DFT results

## monoclinic HfO2 (space group P21/c), Ir on Hf's site, charge +2, spin 3/2, about C1 symmetry, nucleus: O with 1 Ir at 1.86 Å and 2 Hf at 2.17 to 2.23 Å, 1.86 Å from the atom with the most spin
HSE06 results
remark: the ground state is unsure
¹⁷O isotropic hyperfine coupling constant: -8.85 MHz
electron–nuclear dipolar coupling constant T for ¹⁷O (A∥ = A$_{iso}$ + 2T): 8.66 MHz
nuclear quadrupole coupling constant of ¹⁷O: -5.41 MHz
η$_{EFG}$: 0.11
net spin within the atom's Voronoi cell: 0.291 electrons
s-orbital spin population in the atom's PAW sphere: 0.005 electrons